- a-InGaO (In:Ga = 3:1), In atom (with a share of the trapped electrons; neighbours O at 2.07, 2.10, 2.11 and 2.54 Å; nearest metal Ga at 2.67 Å; 1.87 Å from the defect) at an O vacancy holding one H (charge -1; as H on metal; the missing O was bonded to 3 In and 1 Ga; nearest metals Ga at 1.7 Å, In at 1.9 Å, In at 2.4 Å, In at 2.5 Å and In at 3.6 Å): HSE06 ΔSCF on r2SCAN geometries (remark: not checked against measurements; a learned potential made the glass; it may ionize in a larger cell; metals trap two of the electrons, and in HSE06 such forms are almost never as stable as charge +1; without the cell's charged background, about 0.2 eV higher per unit of positive charge) In 3d BE shift vs. mean In BE of the defect-free film -0.46 eV
- Ta(110) with 3.3 Cl/nm² on the terrace, etch step *TaCl2 + *Cl → TaCl3(g) (the Ta is an adatom, and takes Cl from the terrace), surface unit cell of 1.23 nm²: RPBE//r2SCAN+rVV10 (remark: not checked against measurements) reaction energy to the adsorbed product in its most stable configuration found 0.41 eV
- a-GaZnO (Ga:Zn = 5:1), O atom (neighbours Ga at 1.87 Å (which has 4 O), Ga at 1.92 Å (4 O), Ga at 1.92 Å (4 O); 2.08 Å from the defect) at an O vacancy (charge +2; the missing O was bonded to 4 Ga; nearest metals Ga at 2.0 Å, Ga at 2.1 Å, Ga at 2.3 Å, Ga at 2.4 Å and Ga at 3.6 Å), 1 eV broadening applied, energy calibrant: measured ZnO peak: r2SCAN with a full core hole (remark: such values missed their lab check; a learned potential made the glass) O K-edge XANES onset energy at σ = 0.25 Mb 533.04 eV, centroid energy of the O K-edge absorption spectrum between 528 and 548 eV 538.51 eV, O K-edge XAS peak position (only peak) 534.8 eV
- corundum (aluminum oxide), yttrium atom occupying an aluminum lattice site (YAl), zero net charge: HSE06 (partly with r2SCAN force constants) + T-matrix (remark: not checked against measurements) lowest resonant phonon-scattering frequency, sharp or broad, from the scattering phase shifts 3.8 THz
- amorphous multicomponent oxide with In, Ga and Zn cations in a mole ratio of 2:1:1, O atom (bonded to 3 Ga; 2.57 Å from the defect) at an O vacancy (charge +2; the missing O was bonded to 1 In, 2 Ga and 1 Zn; nearest metals Ga at 2.1 Å, Ga at 2.3 Å, In at 2.7 Å, Ga at 3.0 Å and Zn at 3.0 Å): r²SCAN (remark: not checked against measurements; a learned potential made the glass; includes a lasting rearrangement of the glass; without the cell's charged background, about 0.2 eV higher per unit of positive charge; with the core hole its sign may differ) initial-state O 1s core-level shift (CLS) from the mean O binding energy in the defect-free film 0.70 eV, initial-state O 1s core-level binding energy shift relative to the same atom in the defect-free structure 0.31 eV
- W₂C (tungsten semicarbide) (P3̄1m, no. 162), vacancy-mediated migration of cadmium, substitutional on the W site, paired with V_W: r²SCAN q_Bader(Cd) at the transition state 0.47 e, m_Cd at the TS 0.01 μ_B, transition-state relaxation volume 3.2 Å^3, nearest cadmium-carbon distance at the transition state 2.17 Å, nearest cadmium-tungsten distance at the transition state 2.74 Å
- added sulfur atom in amorphous W₂N, mean across supercells, quantum tunneling not included: RPBE + harmonic transition-state theory on rescaled r2SCAN geometries and vibrations (remark: not checked against measurements; a site's energy may be too low, if the glass itself settled; the glass itself settled at a saddle, which makes this unsure; a cell of the glass isn't fully settled; the settled glass's own saddles weren't calculated, which makes the barrier unsure; a most stable site has a host atom moved to another place, and a lower one may have been missed; mostly host atoms move at a saddle, so the prefactor is poor; an unconverged hop may be higher; leaves out a cell with no converged saddle; for H in metallic glasses such barriers are mostly above the measured ones; a learned potential made the glass; may be off by several orders of magnitude) log10 diffusivity (m²/s, 25 °C) -66.0, log10 diffusivity (m²/s, 100 °C) -54.0, log10 diffusivity (m²/s, 400 °C) -32.9
- amorphous Ga2O3, Ga atom (bonded to 5 O; 3.44 Å from the defect) at an O vacancy holding one H (charge -1; as H on metal; the missing O was bonded to 3 Ga; nearest metals Ga at 1.6 Å, Ga at 1.9 Å, Ga at 2.1 Å, Ga at 3.2 Å and Ga at 3.4 Å): r²SCAN (remark: such values missed their lab check; a learned potential made the glass; metals trap two of the electrons) gallium-71 quadrupolar coupling C_Q -18.6 MHz, quadrupole asymmetry parameter η 0.46
- POF₃* → PF₃* + O* on Pt(111): harmonic transition-state theory on optB88-vdW//rev-vdW-DF2 (remark: the same calculation in rev-vdW-DF2 missed its lab check on barriers; the barrier may be too low, as DFT didn't follow the whole path) log10 of the forward rate coefficient in s⁻¹ at 200 °C 3.6, log10 of the forward rate coefficient in s⁻¹ at 300 °C 4.9, log10 of the forward rate coefficient in s⁻¹ at 400 °C 5.8, log10 of the reverse reaction rate per site in s⁻¹ at unit coverages and 300 °C 6.7, log10 γ at 300 °C, γ = reaction probability per gas-surface collision -7.5
- amorphous InGaZnO₄ cooled from the melt at 3 K/ps, Zn atom (bonded to 4 O; to 5 O without the defect; 2.33 Å from the defect) at an O vacancy (charge 0; the missing O was bonded to 2 In and 2 Zn; nearest metals In at 1.9 Å, In at 1.9 Å, Zn at 2.2 Å, Zn at 2.3 Å and Ga at 3.4 Å): LAK on r2SCAN geometries (remark: such values missed their lab check; a learned potential made the glass) ⁶⁷Zn C_Q 31.7 MHz
- monoclinic (P21/c) HfO2 with Ti on 6.25% of the cation sites, clamped to the polar phase's (001) plane at 0% biaxial strain, in its own lowest orientation, one quasi-random Hf30Ti2O64 cell: GGA-PBEsol (remark: not checked against measurements) ΔE vs. polar Pca21 film -57.9 meV per formula unit
- AlN(101̄0) (clean surface), surface Al atom (bonded to 4 N, and to W of the adsorbate; 1.1 Å below the adsorbate-free surface's top heavy atom) beside reacted W(NtBu)2(NMe2)2 (split into C10H24N3W (on Al and N) and C2H6N (on Al)), θ = 0.59 nm⁻²: r2SCAN+rVV10 (remark: other products may be lower) smallest bonded Al–N distance 1.80 Å, longest Al–N bond length 1.90 Å, Al–W bond length to the adsorbate 2.61 Å
- reaction Al(CH₃)₂Cl* → Al(CH₃)Cl* + CH₃* on the Al/Sc termination of Al₃Sc(111) precovered by N(CH₃)₂ at 4.3 per nm², 1.16 nm² surface supercell: RPBE//rev-vdW-DF2 (remark: the surface itself rearranges; the layer rearranges into a higher form than its reference, and a lower one may exist; an adsorbed state may be short-lived; the saddle has no imaginary mode on a rigid slab; the reactant is unbound in this method, so this means little) barrier height from the adsorbed reactant to the transition state 2.86 eV
- α-cristobalite SiO₂(101) slab bearing 4.9 single silanols (≡Si-OH) per square nanometer of surface, band of the bend of OH bonded to Si (mixed with the Si-O stretch of OH bonded to Si; motion of the slab's own bonds; 2 modes per cell) at the reacting site before the step O-H* + SiMe2(NMe2)2 → O-SiMe2(NMe2)* + HNMe2, 1.6 nm² supercell: rev-vdW-DF2 (remark: such values missed their lab check in r2SCAN+rVV10) intensity-weighted average harmonic wavenumber 976 1/cm
- β-silicon nitride (P6₃/m, no. 176), hafnium atom occupying a silicon lattice site complexed with a magnesium atom occupying a silicon lattice site (HfSi–MgSi), charge state -1, total spin 1/2, point group approx. Cs: r2SCAN on HSE06 geometries integrated spin density summed over all Hf sites -0.01 electrons, integrated spin density summed over all Mg sites 0.00 electrons, integrated spin density summed over all N sites 1.00 electrons, integrated spin density summed over all Si sites 0.01 electrons
- fluorinated anatase TiO2(101), with 5.2 terminal F and 5.2 bridging F per nm², after adsorbing 5.2 HF per nm², removal of one surface atom as H2O(g), 1.16 nm² cell: RPBE//r2SCAN+rVV10 (remark: not checked against measurements; a rebuilt layer, which a real surface needn't reach; an upper bound) ΔE_removal at the most favorable site found, with any ligands drawn from the surface 1.22 eV